Calculated properties

Crystal & Symmetry & Case & Method & Remark & Result \\
\hline
Si(111) with a monolayer of H (one on each outermost Si atom) & - & etch step (*Si)SiH2F + H(g) → *Si• + SiH3F(g) (H• breaking the last Si-Si back bond), lateral cell size: 1.15 nm² & HSE06-D3(BJ)//r2SCAN+rVV10 with a CCSD(T) cluster correction & this method missed its lab check on barriers; no saddle was found; semilocal DFT tends to lower or remove radicals' barriers & overall energy barrier (largest increase from any state to a subsequent one, including desorption) 0.22 eV \\
monoclinic Ga2O3 & - & Mg_Ga-S_O, charge state +1, Ga site with 6 O neighbours at 1.94–2.07 Å and O site with 3 Ga neighbours at 1.84–1.94 Å & DFT-r2SCAN & such values missed their lab check & initial-state ΔE_B(O 1s) w.r.t. perfect crystal (one atom at r = 3.1 Å from defect center, higher-valued of 2 site types at this r) 0.33 eV; initial-state O 1s core-level binding energy shift relative to the pristine crystal for an atom 3.3 Å from the defect center -0.24 eV; initial-state O 1s core-level binding energy shift relative to the pristine crystal for an atom 3.9 Å from the defect center 0.53 eV; initial-state O 1s core-level binding energy shift relative to the pristine crystal for an atom 5.3 Å from the defect center 0.57 eV; initial-state O 1s core-level binding energy shift relative to the pristine crystal for an atom 5.5 Å from the defect center 0.76 eV; initial-state O 1s core-level binding energy shift relative to the pristine crystal for an atom 6.3 Å from the defect center 0.55 eV \\
cleavage of the Zr–O bond by aqueous HF2⁻ in the Zr(OH)2F-OZr(OH)3 cluster model of ZrO2 & - & 3 additional explicit water molecules, 1 M etchant, alternative to the lowest pathway found, incoming group binds to the metal first & ωB97M-V/SMD//B3LYP-D4 & this method missed its lab check; the metal has fewer neighbors than in many solids, so may react far more easily than its film; the metal may hold too few waters; ωB97M-V's barriers on metals are below measured ones; forms with a further bridge, which can be much lower, were left out & Δ‡G at 25 °C (greatest increase from the reactants or any preceding local minimum) 57.3 kJ/mol \\
amorphous In-Ga-Zn oxide (In:Ga:Zn = 1:1:2) & - & Zn atom (neighbours O at 1.90 and 1.95 Å; nearest metal Ga at 2.82 Å; 1.78 Å from the defect) at an O vacancy with one H 3.4 Å away (charge 0; as H on metal; the missing O was bonded to 1 Ga and 3 Zn; the metals nearest to the vacant site are Zn at 1.8 Å, Ga at 1.8 Å, Zn at 2.9 Å, Zn at 3.4 Å and Zn at 3.4 Å) & HSE06 on r2SCAN geometries & a learned potential made the glass; this form is never the stable one in HSE06 & spin-up minus spin-down s-electron count in the atomic PAW sphere 0.063 electrons; p-projected spin density integrated over the atomic PAW sphere 0.057 electrons; local d spin magnetization in the PAW sphere 0.014 electrons \\
ligand-transfer intermediate in the gas-phase reaction MoH(O)2Br + BH3 → MoH2(O)2 + BH2Br & - & singlet, whose only reacting bonds are the old Mo-Br and the new Mo-H, off the path & PW6B95-D3(BJ)//ωB97X-D3(BJ) & not checked against measurements & 298 K enthalpy referenced to the isolated reactants -159.5 kJ/mol \\
reaction Hf(CH3)2(Cp)* → Hf(CH3)(Cp)* + CH3* on Hf/N-terminated HfN(100) & - & - & harmonic transition-state theory on r2SCAN+rVV10//rev-vdW-DF2 & the same calculation in rev-vdW-DF2 missed its lab check on barriers; the saddle has no imaginary mode on a rigid slab & 200 °C forward rate constant, log10(k/s⁻¹) 5.6; 300 °C forward rate constant, log10(k/s⁻¹) 6.8; 400 °C forward rate constant, log10(k/s⁻¹) 7.7; log10(k_rev/s⁻¹) at 300 °C, per site at unit coverages 6.3 \\
reaction Zr(C2H5)CpCl2* + H* → ZrCpCl2* + C2H6* on Al-terminated D023-ZrAl3(110) & - & - & harmonic transition-state theory on rev-vdW-DF2 & this method missed its lab check on barriers; the barrier may be far too high, as the path may not begin at the reactant's lowest pose; the path may not begin at the reactant's pose & log10(k_rev/s⁻¹) at 300 °C, per site at unit coverages -1.1 \\
Ru2Al3 & I4/mmm & Os2Al3 prototype, [110] tensile loading, all other stresses zero & DFT-PBEsol & - & true stress at 1% elongation 3.04 GPa; true stress at 2.5% elongation 7.35 GPa; true stress at 5% elongation 13.8 GPa; true stress at 7.5% elongation 19.1 GPa \\